DFT results

* borophosphosilicate glass with three B and two P to 14 Si (modelled as Si28B6P4O75), one NH3 molecule, at one cell's bottleneck, in a ring of 7 Si, 1 B, 1 P and 9 O atoms, centred 2.09 Å from the nearest atom of the undisturbed glass, closest contact H to O 2.24 Å: transition-state theory on r2SCAN+rVV10 (remark: not checked against measurements; the glass is a bond-switching model; may hold only below about 10^-1 Pa; a lower path may be missing; uncertain by an order of magnitude or more; a real film may be far more permeable) log10 P at 25 °C for that cell (dilute-gas permeability P in mol/(m·s·Pa)) -23.1
* amorphous TiO₂ network, one He atom: transition-state theory on r2SCAN+rVV10 (remark: not checked against measurements; a learned potential made the glass; uncertain by an order of magnitude or more; a real film may be far more permeable; in some cells what the saddle joins is unconfirmed, or the barrier is only a lower bound for its path) log10 P (P in mol m⁻¹ s⁻¹ Pa⁻¹, dilute gas, 25 °C, median of 5 cells) -35.6, log10 P (P in mol m⁻¹ s⁻¹ Pa⁻¹, dilute gas, 200 °C, median of 5 cells) -27.3, log10 P (P in mol m⁻¹ s⁻¹ Pa⁻¹, dilute gas, 400 °C, median of 5 cells) -23.1